r2SCAN gives copper at the Σ13 (510)[001] symmetric tilt boundary of body-centered cubic Mo (lowest-energy interstitial site, one solute atom per 0.76 nm²) (remark: this method missed its lab check) an E_seg relative to a substitutional site in bulk Mo (negative if bound) of -1.02 eV. r2SCAN gives Ta at the coincidence interface of Mo(110) with N-terminated TiN(111) (substituting on the most open Mo site, one solute atom per 0.98 nm², matched at 14:13 surface cells, rotated by 0.8°, TiN strained by 0.2% and -2.7%) (remark: not checked against measurements; an idealized interface, with no sites tried inside the TiN) an E_seg relative to a substitutional site in bulk Mo (negative if bound) of 0.04 eV.